1. diamond-cubic Ge (Fd-3m), Bi on Ge's site next to P on Ge's site, at the measured lattice, charge +1, spin 1/2, about Cs symmetry, nucleus: Ge with 4 Ge at 2.44 to 2.45 Å, 10.46 Å from the atom with the most spin, mean of 2 alike: r2SCAN on HSE06 geometries (remark: this charge is never the stable one; the isotropic part lacks core polarization) isotropic hyperfine coupling A$_{iso}$ of the ⁷³Ge nucleus -11.3 MHz, ⁷³Ge dipolar hyperfine constant T (A∥ = a$_{iso}$ + 2T) -0.43 MHz
2. Ta(111)/wz-Al$_{0.86}$Sc$_{0.14}$N(0001)/Ta(111) heterostructure under short-circuit conditions, bcc tantalum constrained to the film's in-plane cell, ordered alloy 8 cationic layers thick with minority cations along zigzag chains, one domain, sharp interfaces: PBEsol with a finer k-mesh on r2SCAN+rVV10 geometries (remark: the same calculation in r2SCAN+rVV10 missed its lab check; an electrode reconstructed; includes any change in the interface's bonding) change in electron Schottky barrier height on polarization reversal (P away from minus toward the electrode) 0.09 eV
3. ordered Hf$_{0.5}$Zr$_{0.5}$O$_2$ (No. 7), Sc$_\text{Hf}$-W$_\text{Hf}$ complex, polar orthorhombic phase, Hf and Zr in alternate (001) planes, charge 0, spin 1/2, about C1 symmetry, nucleus: Sc with 7 O at 2.06 to 2.49 Å, part of the defect, 3.57 Å from the atom with the most spin: DFT-HSE06 (remark: transition-metal guests' couplings missed their lab check) a$_{iso}$(⁴⁵Sc) -0.37 MHz, ⁴⁵Sc dipolar hyperfine coupling constant T (A$_∥$ = a$_{iso}$ + 2T) 0.37 MHz
4. RhSi (No. 62), vacancy-mediated migration of W, substitutional on the Rh site, paired with a Rh vacancy, b < a < c setting: RPBE on r2SCAN geometries (remark: the same calculation in r2SCAN missed its lab check; an upper bound) Q at fixed vacancy concentration 2.28 eV
5. β-Si$_3$N$_4$, C$_\text{Si}$-C$_\text{Si}$ complex, charge-state-specific ground-state geometry: DD-r2SCAN (remark: not checked against measurements) minimum principal component of the elastic dipole tensor, charge state -2, Fermi level at the valence band maximum (positive for expansion) -27.5 eV, middle eigenvalue of the elastic dipole tensor, charge state -2, E$_F$ at the valence band maximum (positive for lattice expansion) -9.7 eV, largest principal elastic dipole component, q = -2, Fermi level referenced to and set at the VBM (positive sign for lattice dilation) 0.4 eV
6. monoclinic Ga$_2$O$_3$, Si$_\text{Ga}$-Zn$_\text{Ga}$ complex, charge +1, spin 1/2, on the Ga site with 4 O at a mean 1.84 Å and the Ga site with 4 O at a mean 1.84 Å, about C1 symmetry, nucleus: Ga with 4 O at 1.82 to 1.87 Å, 3.26 Å from the atom with the most spin: r2SCAN on HSE06 geometries Voronoi spin population of the atom -0.002 electrons
7. bcc W Σ3 (112)[1$\bar{1}$0] symmetric tilt grain boundary containing Ru solute, solute coverage of one atom per 0.74 nm²: DFT-r2SCAN (remark: only its sign was checked against measurements) Rice-Wang change in work of separation per solute atom, solute at its most stable site on either fracture surface (negative if embrittling) -0.75 eV, W$_{sep}$(segregated) − W$_{sep}$(clean), solute at the lowest-energy site on either fracture surface -0.16 J m-2
8. Au/Mo(110) (single adatom, 1.5% biaxial compression): DFT-PBEsol (remark: the same calculation in r2SCAN+rVV10 missed its lab check on metal adatoms) adatom adsorption energy E$_{ads}$ (gas-phase atom as zero, negative if bound) -4.062 eV
9. bare InP(110) surface, surface In atom (bonded to 3 P, and to Cl of the adsorbate; 0.3 Å below the adsorbate-free surface's top heavy atom) beside reacted SiCl4 (split into Cl3Si (on P) and Cl (on In)), adsorbate coverage of 0.68 per nm²: r2SCAN ΔSCF on r2SCAN+rVV10 geometries (remark: its lab check passed, but had no case like this; other products may be lower) In 3d5/2 chemical shift referenced to the substrate's own In 3d5/2 line 0.08 eV, initial-state term of ΔE$_B$(In 3d5/2) relative to the substrate line -0.22 eV, relaxation contribution to the In 3d5/2 chemical shift with respect to the substrate peak 0.30 eV
10. amorphous Ga-Zn-O (Ga:Zn = 2:1) containing one interstitial N$_2$ molecule, averaged over sites bordering voids: HISS + transition-state theory with r2SCAN prefactors (remark: a learned potential made the glass; not checked against measurements; a lower hop is often missed; one hop doesn't show how mobile it is) log10 rate of the lowest-barrier N$_2$ diffusion hop, in s⁻¹, charge state 0, T = 100 °C -7.3, log10 rate of the lowest-barrier N$_2$ diffusion hop, in s⁻¹, charge state 0, T = 250 °C -1.7, log10 rate of the lowest-barrier N$_2$ diffusion hop, in s⁻¹, charge state 0, T = 400 °C 1.4
11. wurtzite AlN, Sc$_\text{Al}$-Ti$_\text{Al}$ complex, Q = 0, S = 1/2, point group ~Cs: DFT-HSE06 net spin magnetization summed over all Al sites 0.04 electrons, net spin magnetization summed over all N sites 0.09 electrons, net spin magnetization summed over all Sc sites 0.03 electrons, net spin magnetization summed over all Ti sites 0.83 electrons
12. 4H-SiC, Al$_\text{Si}$-B$_\text{C}$ complex, 4H, q = +4, point group C3v: DFT-r2SCAN mean B–C distance (defect B to 4 C neighbours) 1.765 Å, net spin magnetic moment 0 μ_B
13. SiMe3Cl adsorbed on hydroxylated α-Al2O3(1-102), with 4.1 terminal OH and 4.1 bridging OH per nm², coverage 0.82 per nm², reacted: split into SiC3H9 (on O) and Cl (on Al), 1 Si-Cl bond opened: ωB97M-V//r2SCAN+rVV10 (remark: not checked against measurements; other products may be lower) reactive adsorption energy relative to the gas-phase molecule (negative = exothermic) -1.87 eV
14. the reactant complex of the gas-phase abstraction Rh(EtCp)(chd) + CH3 → Rh(cyclo[C(CH2CH2)CHCHCHCH])(chd) + CH4, doublet; chd: 1,3-cyclohexadiene: ωB97X-D3(BJ) r_C–H (bond cleaved in the reaction) 1.10 Å, C-H MBO (bond broken on reaction) 0.96, C–H separation for the bond created by the reaction 3.31 Å, C-H Mayer bond order (bond formed by the reaction) 0.00
15. TaB$_2$ (No. 191), interstitial O (O$_\text{i}$) diffusion, highest saddle point along the three-dimensional migration path, O adjacent to 2 B and 3 Ta: DFT-r2SCAN (remark: the real crystal is probably full of vacancies, unlike this ideal one; rough, from a coarse k-mesh) trace of the relaxation volume tensor 10.8 Å³
16. HfO2 (Pca21), interstitial Fe: DFT-HSE06 (remark: a lower state may be missing; less sure for a partly filled d or f shell; the host's gap may be too narrow; this method missed its lab check) (+4/+3) thermodynamic transition level above the valence band edge 0.99 eV, (+4/+3) thermodynamic transition level below the conduction band edge 5.11 eV, (+3/+2) thermodynamic transition level above the valence band edge 2.03 eV, (+3/+2) thermodynamic transition level below the conduction band edge 4.06 eV, (+2/+1) thermodynamic transition level above the valence band edge 3.21 eV, (+2/+1) thermodynamic transition level below the conduction band edge 2.89 eV